| Formula | Space group | Method | Remark | Cell volume per atom [A^3/atom] |
|---|---|---|---|---|
| monoclinic ordered Ca2SnTe1.5Se1.5 | C2/m | DFT (PBEsol) | doubtful: it relaxed to a cell whose proportions differ from the given one's by over 8% | 29 |